Simulation summary

Within HSE06+SOC, holes in calcite-type GaBO3 (R-3c) is found to have a Seebeck coefficient at 600 K and a carrier concentration of 1e+18 cm⁻³ of 868 uV/K, a Seebeck coefficient at 600 K and a carrier concentration of 1e+19 cm⁻³ of 670 uV/K, a Seebeck coefficient at 600 K and a carrier concentration of 1e+20 cm⁻³ of 472 uV/K and a Seebeck coefficient at 600 K and a carrier concentration of 1e+21 cm⁻³ of 275 uV/K.
Ba3 Mn2 O9 Zr1 (P6_3/mmc) was studied in r2SCAN+U (remark: without LO-TO splitting), where its highest phonon wavenumber at q = 0 (without LO–TO splitting) equals 781 cm^-1.
Electrons in La2OTe2 (Ibam) was studied in r2SCAN+SOC (remark: The undoped crystal's own electrons and holes change the coefficient by 10 μV/K or more up to 10¹⁸ per cm³ at 600 K and up to 10¹⁹ at 900 K, and the second set's often at heavier doping and lower temperature too. Those values hang on the gap, and on giving electrons and holes the same relaxation time. r2SCAN usually makes a gap too narrow. HSE06 gives these bands a gap of 0.59 eV), where its Seebeck coefficient at 300 K and a carrier concentration of 1e+18 cm⁻³ equals -379 uV/K, its Seebeck coefficient at 300 K and a carrier concentration of 1e+19 cm⁻³ equals -192 uV/K and its Seebeck coefficient at 300 K and a carrier concentration of 1e+20 cm⁻³ equals -59 uV/K.
Positive charge carriers (holes) in Br3 In1 K1 (P-3) was studied in HSE06+SOC, where its maximum S²σ/τ at 300 K equals 4.8 ×10¹⁰ W/(m K² s), its maximum S²σ/τ at 600 K equals 6.5 ×10¹⁰ W/(m K² s) and its maximum S²σ/τ at 900 K equals 6.0 ×10¹⁰ W/(m K² s).
Within r2SCAN+U, B2 Cr1 Ga1 O6 (R-3) is found to have an rms displacement of O along c at 298 K of 0.073 Å and an rms displacement of O perpendicular to c at 298 K of 0.059 Å.
Within r2SCAN+SOC, positive charge carriers (holes) in As1 Ba1 Ca1 Mg1 P1 (Cmc2_1) (remark: The undoped crystal's own electrons and holes change the coefficient by 10 μV/K or more up to 10¹⁸ per cm³ at 900 K, and the second set's often at heavier doping and lower temperature too. Those values hang on the gap, and on giving electrons and holes the same relaxation time. r2SCAN usually makes a gap too narrow. HSE06 gives these bands a gap of 1.29 eV) is found to have a Seebeck coefficient at 300 K and a carrier concentration of 1e+18 cm⁻³ of 436 uV/K, a Seebeck coefficient at 300 K and a carrier concentration of 1e+19 cm⁻³ of 246 uV/K, a Seebeck coefficient at 300 K and a carrier concentration of 1e+20 cm⁻³ of 104 uV/K and a Seebeck coefficient at 300 K and a carrier concentration of 1e+21 cm⁻³ of 29 uV/K.
Within r²SCAN, F12 Hf3 K2 O1 (R-3m) is found to have an rms displacement of F along c at 298 K of 0.107 Å and an rms displacement of F perpendicular to c at 298 K of 0.101 Å.
Within r2SCAN+SOC, positive charge carriers (holes) in Br6 In2 Zr1 (P4/mnc) is found to have a maximum S²σ/τ at 300 K of 10 ×10¹⁰ W/(m K² s), a maximum S²σ/τ at 600 K of 16 ×10¹⁰ W/(m K² s) and a maximum S²σ/τ at 900 K of 19 ×10¹⁰ W/(m K² s).
Holes in D024 ZrPt3 (P63/mmc) was studied in r2SCAN+SOC (remark: The undoped crystal's own electrons and holes change the coefficient by 10 μV/K or more up to 10²⁰ per cm³ at 300 K, up to 10²¹ at 600 K and up to 10²¹ at 900 K, and the second set's often at heavier doping and lower temperature too. Those values, of which some even have their sign reversed, hang on the overlap, and on giving electrons and holes the same relaxation time. HSE06 gives these bands no gap), where its Seebeck coefficient at 300 K and a carrier concentration of 1e+18 cm⁻³ equals -4 uV/K, its Seebeck coefficient at 300 K and a carrier concentration of 1e+19 cm⁻³ equals -4 uV/K, its Seebeck coefficient at 300 K and a carrier concentration of 1e+20 cm⁻³ equals -4 uV/K and its Seebeck coefficient at 300 K and a carrier concentration of 1e+21 cm⁻³ equals 0 uV/K.
Within r²SCAN, La1 P2 Rh2 (P4/nmm) is found to have a ħω_p of 3.3 eV, an rms Fermi velocity √⟨v_F²⟩ of 0.38 ×10⁶ m/s, a total density of states at EF (spin up + spin down) of 0.50 per eV per atom, a λep of 0.48, an electron–phonon transport coupling constant λtr of 0.52 and a phonon energy ħω where cumulative λtr(ω) reaches λtr/2 of 18 meV.
Within r²SCAN, Gd3 O3 Sb1 (C2/m) (temperature: 300 K) is found to have a median phonon mean free path for heat conduction of 22 nm, a median phonon group velocity (heat-carrying modes) of 2.1 km/s and a median relaxation time of heat-carrying phonons of 10 ps.
Within r²SCAN, Sr2TbCu2GaO7 (Ima2) is found to have an averaged Sr self-IFC of 112 N/m, an averaged Tb self-IFC of 180 N/m, an averaged Cu self-IFC of 240 N/m, an averaged Ga self-IFC of 355 N/m and an averaged O self-IFC of 169 N/m.